First-principles data

compound, symmetry, functional, remark, computed bandgap [eV]
Rb3Nd(BO3)2, "P-3m1, trigonal", HSE06 hybrid DFT, 4f levels left out, 4.38